Computed values

According to HSE06 hybrid DFT, As on O's site in Pb2ZrTiO6 [R3m] (on the 9b site with 1 Zr + 1 Ti + 1 Pb neighbours at a mean 2.19 Å) has a nearest-neighbour distance dNN of As (neighbour: O), charge +7 of 1.69 angstrom and an arsenic displacement from the lattice site in the +7 charge state of 2.74 angstrom.